Calculated properties

When a neutral F_i center in CsSnGaF6 (#1) (27-atom supercell) is calculated with HLE16 (remark: doubtful: differences from other cells or methods may come from unequal k-meshes, smearings or other settings), the largest spin moment on one atom is 0.555 μB.

When Ta2AlC MAX phase (P63/mmc) is calculated with optB86b-vdW, the density of states within about 0.4 eV of the Fermi level is 0.313 states/eV per atom.

We ran PBEsol on a neutral V_Sr center (site 2 of 4) in Sr6IrRh (#38) (relative to the pure elements, supercell of 24 atoms) and found that its formation energy is 2.05 eV.

We ran PET-OMat-S (machine-learned potential) on a Ga_Ni center in NiCo2S4 (#141) (1 out of 4) and found that its substitution energy is -0.14 eV.